uranium oxysulphide (P4/nmm, no. 129); DFT-r2SCAN; U 6d PDOS at E_F (states/eV/U atom) 0.006; U 5f PDOS at E_F (states/eV/U atom) 0.088; O 2p PDOS at E_F (states/eV/O atom) 0.002; S 3p PDOS at E_F (states/eV/S atom) 0.006